Simulation summary

With r2SCAN+U, we obtain for Sr7LaMn8Se8O48 (space group P1, No. 1) a formation energy of -1.85 eV per atom. With DFT-r2SCAN, we obtain for RbTaSb2 (space group C2/c, No. 15) a formation energy of -0.05 eV per atom. With r2SCAN+rVV10, we obtain for Ru4ZnAl2Sn (space group P4/mmm) a net spin moment of 0.00 μB per atom. Calculations on the (001) surface of CaMg14CoO16 (space group Pmmm) with r2SCAN+U yield an E_ads (NH3, metal/metalloid ion site) of -0.58 eV. With DFT-r2SCAN, we obtain for Ni5Pt3 (space group P4/mmm) a net spin moment of 0.64 μB per atom. With DFT-r2SCAN, we obtain for a Cu2P(3 3 1) slab (space group Fm-3m, No. 225) a surface energy σ of 0.95 J m-2. With DFT-r2SCAN, we obtain for FeNi5Ge3 (space group P6_3/mcm, No. 193) a maximum atomic magnetic moment μ_max of 2.85 Bohr magnetons, a net magnetization of 0.31 T, an abs(P(EF)) of 22 % and an energy of the lowest non-ferromagnetic order relative to the ferromagnetic state of 5 meV per magnetic atom. Calculations on NaInSn3Se2S6 (space group P-3m1, No. 164) with r2SCAN+rVV10 yield a ρ of 4.41 g/cm3, a ΔE vs. competing phases of 19 meV per atom and a cohesion energy of 3.60 eV per atom. With DFT-r2SCAN, we obtain for V6Ni20ZnGa (space group P2_1/m, No. 11) a bulk modulus B of 222 GPa. With DFT-r2SCAN, we obtain for AgPd7S8 (space group P2/m, No. 10) a formation energy of -0.40 eV per atom. Calculations on CaMg2Zr3N6 (space group Fddd, No. 70) with DFT-r2SCAN yield a net spin moment of 0.00 μB per atom. With DD-r2SCANH with spin-orbit coupling, we obtain for Ba2SrAs2 (space group P2_1/c, No. 14) a computed band gap of 1.85 eV. Calculations on BaSi4O9 (space group Ama2) (carriers: electrons) with HSE06 with spin-orbit coupling where it matters, at 300 K yield a m*_DOS,e (HSE06) of 0.50 m_e. Calculations on a dimolybdenum nitride(0001) slab (space group P6_3/mmc, No. 194) with DFT-r2SCAN yield an electron work function of 5.54 eV. Experiment gives Mo2N (phase not stated) a work function of 5.33 eV. With r2SCAN+rVV10, we obtain for the (01-15) surface of PtTl6Se2 (space group R-3) a surface energy σ of 0.39 J m-2. With r2SCAN+rVV10, we obtain for LuSbBr3 (space group P-3, No. 147) a formation energy of -1.63 eV per atom.